First-principles data

Q: What does r2SCAN give for MnNaNi2P2 in No. 164?
A: The magnetization M is 0.0 μB per atom.

Q: What does HSE06 give for rhombohedral perovskite CsGeI3?
A: The magnetization M is 0.0 μB per atom.